Simulation summary

| compound | space group | method | calculated energy gap [eV] |
|---|---|---|---|
| Ba10InAl10Pb | #25 | DFT (PBEsol) | 0.00 |